Calculated properties

N at the Σ7 (321)[-111] symmetric tilt grain boundary in fcc Cu, interstitial, 4.18 solute atoms per nm² by DFT-r2SCAN → minimum N-Cu internuclear distance 1.88 angstrom, Bader charge of the N solute -1.23 e, extra boundary-normal displacement of the grains compared with the clean boundary (positive = expansion) 0.22 angstrom